First-principles data

Task: estimate the PBEsol result for Sc3Rh2Zn (space group P4/mmm, tetragonal).
Answer: ρ_calc 6.692 g cm⁻³, mean NN distance 2.774 angstrom, lattice parameter a 3.192 angstrom, cell parameter along the c axis 9.887 angstrom and average nearest-neighbor distance at the 8-coordinate Rh site 2.765 angstrom